Computed values

Q: What does MS2 give for NbVO4 in I41md?
A: The largest on-site spin moment is 1.771 Bohr magnetons.

Q: What does HSE06 give for HgMnS2 in P-4m2 (remark: not the ground state)?
A: The largest on-site spin moment is 4.475 Bohr magnetons.